Calculated properties

* Nb2AsP (space group Pmm2), 1 + 1 superlattice: GGA-PBEsol average bond length from As to its 6 closest atoms 2.590 angstrom